{"compound": "orthorhombic LaAuAl(100) surface", "space_group": "Imm2, No. 44", "system": "6.9 Å thick film", "method": "HSE06", "computed band gap [eV]": 0.0}
{"compound": "tetragonal NiGe4(101) surface", "space_group": "P4/nbm, No. 125", "system": "7.6 Å thick film", "method": "HSE06", "computed band gap [eV]": 0.0}
{"compound": "orthorhombic MnFe4(010) surface", "space_group": "Fmmm, No. 69", "system": "3.9 Å thick film", "method": "r2SCAN", "computed band gap [eV]": 0.0}
{"compound": "tetragonal RhGa4(110) surface", "space_group": "P-42_1c, No. 114", "system": "10.5 Å thick film", "method": "HSE06", "computed band gap [eV]": 0.0}
{"compound": "tetragonal CaPt2Ga2", "space_group": "I4/mmm, No. 139", "method": "HSEsol", "computed band gap [eV]": 0.0}
{"compound": "NbVMn2", "system": "(110) film, about 10 Å thick, with Re for the outermost Mn", "method": "HSE06", "computed band gap [eV]": 0.0}
{"compound": "MgPdGa", "system": "(10-10)-cut slab, roughly 8 angstroms thick, using the ordered phase's crystallographic axes, outermost gallium atoms replaced by indium", "method": "HSE06", "computed band gap [eV]": 0.0}
{"compound": "monoclinic Cu4In3Sn3Bi2", "space_group": "Cm, No. 8", "method": "HSEsol", "computed band gap [eV]": 0.0}
{"compound": "orthorhombic K3F2Br(100) surface", "space_group": "Immm, No. 71", "system": "12.8 Å thick film", "method": "HSE06", "computed band gap [eV]": 4.8}
{"compound": "orthorhombic CsKPtTe2", "space_group": "Imm2, No. 44", "method": "r2SCAN", "computed band gap [eV]": 1.1}
{"compound": "monoclinic CaAuInGa(100) surface", "space_group": "C2/m, No. 12", "system": "10.4 Å thick film", "method": "HSEsol+SOC", "computed band gap [eV]": 0.0}
{"compound": "tetragonal Ra2GeO4(001) surface", "space_group": "I4/mmm, No. 139", "system": "13.3 Å thick film", "method": "HISS", "computed band gap [eV]": 3.5}
{"compound": "GaAlSSe2", "space_group": "Cc", "system": "(010) surface, 5.7 Å film", "method": "HSE12s+SOC", "computed band gap [eV]": 2.6}
{"compound": "tetragonal MgZrN2(110) surface", "space_group": "I4_1/amd, No. 141", "system": "4.7 Å thick film", "method": "r2SCAN", "computed band gap [eV]": 0.4}
{"compound": "triclinic Ca3Bi3As2PSeS2", "space_group": "P1, No. 1", "method": "GLLB-SC", "computed band gap [eV]": 1.8}
{"compound": "hexagonal Rh3Pt(0001) surface", "space_group": "P6_3/mmc, No. 194", "system": "8.8 Å thick film", "method": "PBEsol", "computed band gap [eV]": 0.0}